First-principles data

1. CrOBr in Pmmn: r2SCAN+U+rVV10 formation energy from the elements -1.7 eV atom⁻¹
2. BaHCl in P4/nmm: the study of doping limits (r2SCAN, against HSE06's band edges) CBM energy minus n-type Fermi-level pinning energy -0.69 eV, p-type pinning energy relative to the VBM 2.89 eV
3. Mg2GeSe4 in I-42m: G0W0 with spin-orbit coupling calculated band gap 3.7 eV [measured: Mg2GeSe4 (orthorhombic, Pnma): band gap 2.02 eV (single crystal)]
4. AgGa15Se40 in P1: r2SCAN+rVV10 atomic volume 26 Å^3/atom